Ti(OMe)4 adsorbed on bare monoclinic ZrO2(-111), coverage 0.75 per nm², intact / r2SCAN+rVV10 (remark: not checked against measurements; counts from the monomer, though the vapour can be largely dimers) / adsorption energy, defined as E(adsorbate/surface) − E(surface) − E(free adsorbate) -3.74 eV
Ni(EtCp)2 adsorbed on Al/Ni-terminated NiAl(110) precovered with 2.4 (EtCp) per nm², 1.64 nm² cell / RPBE//rev-vdW-DF2 (remark: the same calculation in rev-vdW-DF2 missed its lab check on clean surfaces; the search may have missed a lower arrangement of the layer) / energy of adsorption (negative = exothermic) 0.66 eV / change in adsorption energy relative to the clean surface (positive = weaker binding) 0.48 eV
CO2 adsorbed on the Rh(211) surface precovered with 9.4 × 10^14 CO/cm², 1.07 nm² cell / r2SCAN+rVV10//rev-vdW-DF2 (remark: the same calculation in rev-vdW-DF2 missed its lab check on clean surfaces; the slab's lower magnetic state isn't used) / energy of adsorption (negative = exothermic) -0.27 eV
CH2CCH2/NiSi2(111) (Si termination, CH3 precoverage 5.2 nm⁻²), 1.15 nm² cell / RPBE//rev-vdW-DF2 (remark: the same calculation in rev-vdW-DF2 missed its lab check on clean surfaces) / energy of adsorption (negative = exothermic) -0.38 eV / change in adsorption energy relative to the clean surface (positive = weaker binding) 0.79 eV
RuCl2(CO)3 adsorbed on Ru(0001) precovered with 7.9 CO per nm², 1.02 nm² cell / optB88-vdW//rev-vdW-DF2 (remark: the same calculation in rev-vdW-DF2 missed its lab check on clean surfaces) / energy of adsorption (negative = exothermic) -2.37 eV
CoCp2 adsorbed on AlN(0001), with NH2 on three in four of the top Al atoms and NH3 on the rest, coverage 1.00 per nm², intact / HSE06-D3//r2SCAN+rVV10 (remark: not checked against measurements; the slab has an unscreened polarization field) / adsorption energy, defined as E(adsorbate/surface) − E(surface) − E(free adsorbate) -0.53 eV
MoOCl4 adsorbed on bare monoclinic HfO2(-111), coverage 0.76 per nm², intact / HSE06-D3//r2SCAN+rVV10 (remark: not checked against measurements) / adsorption energy, defined as E(adsorbate/surface) − E(surface) − E(free adsorbate) -3.43 eV
MoO2(acac)2 adsorbed on Mo(321) precovered with 5.4 CH3 per nm², 1.67 nm² cell, acac: acetylacetonate / r2SCAN+rVV10//rev-vdW-DF2 (remark: the same calculation in rev-vdW-DF2 missed its lab check on clean surfaces; the layer rearranges into a higher form than its reference, and a lower one may exist; the search may have missed a lower arrangement of the layer) / energy of adsorption (negative = exothermic) -5.49 eV
SiH3CH3 on the Si-precovered (14.5 atoms nm⁻²), Si-terminated tetragonal WSi2(112) surface, 1.24 nm² cell / r2SCAN+rVV10//rev-vdW-DF2 (remark: the same calculation in rev-vdW-DF2 missed its lab check on clean surfaces; the surface itself rearranges; the layer rearranges into a lower form than its reference; an adsorbed state may be short-lived; the search may have missed a lower arrangement of the layer) / energy of adsorption (negative = exothermic) -0.58 eV / change in adsorption energy relative to the clean surface (positive = weaker binding) -0.27 eV
RuCp2 adsorbed on β-Si3N4(0001) with 6.0 Cl and 6.0 NH per nm², coverage 0.67 per nm², intact / HSE06-D3//r2SCAN+rVV10 (remark: not checked against measurements) / adsorption energy, defined as E(adsorbate/surface) − E(surface) − E(free adsorbate) -0.49 eV
acetic acid adsorbed on fluorinated α-Al2O3(1-102), with 8.2 terminal F and 8.2 bridging F per nm², coverage 0.82 per nm², intact / rev-vdW-DF2//r2SCAN+rVV10 (remark: not checked against measurements; the surface is metastable, as it has a lower form; a bond of the surface opens) / adsorption energy, defined as E(adsorbate/surface) − E(surface) − E(free adsorbate) -2.21 eV
atomic I adsorbed on Co/Si-terminated CoSi(100) precovered with 6.0 I per nm², 1.17 nm² cell / r2SCAN+rVV10//rev-vdW-DF2 (remark: the same calculation in rev-vdW-DF2 missed its lab check on clean surfaces; the slab's lower magnetic state isn't used) / energy of adsorption (negative = exothermic) -1.35 eV / change in adsorption energy relative to the clean surface (positive = weaker binding) 1.44 eV
H2 adsorbed on Si-terminated IrSi(011) (axes b < a < c) precovered with 15.3 Si per nm², 1.57 nm² cell / optB88-vdW//rev-vdW-DF2 (remark: the same calculation in rev-vdW-DF2 missed its lab check on clean surfaces; a stray imaginary mode, so a lower structure may lie near; the layer is metastable) / energy of adsorption (negative = exothermic) -0.09 eV / change in adsorption energy relative to the clean surface (positive = weaker binding) -0.03 eV
SiH4 on Si-terminated tetragonal MoSi2(112) in the presence of preadsorbed fluorine (9.7 × 10¹⁴ atoms/cm²), 1.24 nm² cell / rev-vdW-DF2 (remark: this method missed its lab check on clean surfaces; the surface itself rearranges; may include a further rebuilding of the surface) / energy of adsorption (negative = exothermic) -0.32 eV / change in adsorption energy relative to the clean surface (positive = weaker binding) -0.09 eV
CH3 adsorbed on Si-terminated MnP-type RhSi(011) (axes b < a < c) precovered with 4.4 PF3 per nm², 1.58 nm² cell / rev-vdW-DF2 (remark: this method missed its lab check on clean surfaces) / energy of adsorption (negative = exothermic) -2.39 eV / change in adsorption energy relative to the clean surface (positive = weaker binding) 0.24 eV
TiCpCl3 adsorbed on Al-terminated γ-TiAl(110) precovered with 7.3 CH3 per nm², 1.37 nm² cell / r2SCAN+rVV10//rev-vdW-DF2 (remark: the same calculation in rev-vdW-DF2 missed its lab check on clean surfaces; the surface itself rearranges; the energy of spin polarization is rev-vdW-DF2's; the layer rearranges into a lower form than its reference; the slab's lower magnetic state isn't used) / energy of adsorption (negative = exothermic) -0.94 eV / change in adsorption energy relative to the clean surface (positive = weaker binding) -0.04 eV
HCl on PtSi(011) (axes b < a < c), Si termination, precovered with 10.1 Si per nm², 1.58 nm² cell / rev-vdW-DF2 (remark: this method missed its lab check on clean surfaces) / energy of adsorption (negative = exothermic) -0.34 eV / change in adsorption energy relative to the clean surface (positive = weaker binding) -0.10 eV
SiH2I2 on Ni/Si-terminated NiSi(111) in the presence of preadsorbed PF3 (2.6 × 10¹⁴ cm⁻²), 1.16 nm² cell / optB88-vdW//rev-vdW-DF2 (remark: the same calculation in rev-vdW-DF2 missed its lab check on clean surfaces; it may split as it lands) / energy of adsorption (negative = exothermic) -0.58 eV
atomic N adsorbed on 4H-SiC(000-1), with one H on each top C atom, coverage 1.02 per nm² / HSE06-D3//r2SCAN+rVV10 (remark: not checked against measurements; a bond of the surface opens) / adsorption energy, defined as E(adsorbate/surface) − E(surface) − E(free adsorbate) -2.23 eV / Ead referenced to 0.5 N2 2.68 eV
SiH3CH3 on Si-terminated NbSi2(10-12) with 5.2 I atoms per nm² preadsorbed, 1.53 nm² cell / rev-vdW-DF2 (remark: this method missed its lab check on clean surfaces; the surface itself rearranges; an adsorbed state may be short-lived) / energy of adsorption (negative = exothermic) -0.42 eV
NH2/SrO-terminated tetragonal SrTiO3(001) (clean), coverage 0.83 per nm², intact / r2SCAN+rVV10 (remark: not checked against measurements; the real surface's reconstruction is left out) / adsorption energy, defined as E(adsorbate/surface) − E(surface) − E(free adsorbate) -0.71 eV
EtOH adsorbed on GaN(10-10), with one NH2 on each top Ga and one H on each top N, coverage 1.01 per nm², intact / ωB97M-V//r2SCAN+rVV10 (remark: not checked against measurements) / adsorption energy, defined as E(adsorbate/surface) − E(surface) − E(free adsorbate) -0.64 eV
MeOH adsorbed on GaAs(100)-(2×2), ending in As-S pairs, coverage 0.78 per nm², intact / HSE06-D3//r2SCAN+rVV10 (remark: not checked against measurements) / adsorption energy, defined as E(adsorbate/surface) − E(surface) − E(free adsorbate) -0.55 eV
CH2CHNCH2 on the Al-terminated (10-11) surface of Ni2Al3 / rev-vdW-DF2 (remark: this method missed its lab check) / energy of adsorption (negative = exothermic) -3.23 eV / E_form (ref. CH4(g), NH3(g), H2(g)) 1.78 eV